First-principles data

Mn2IrN (space group P-6m2) / DFT-LDA / near-Fermi-level density of states (DOS, window half-width ≈ 0.2 eV) 1.026 states/eV per atom / average Fermi velocity 2.994 10⁵ m/s
Ta5MoN6 (space group P31m), C at the N position (CN) (next to 5 Ta), 1 out of 18 / HSE / near-Fermi-level density of states (DOS, window half-width ≈ 0.4 eV) 0.148 states/eV per atom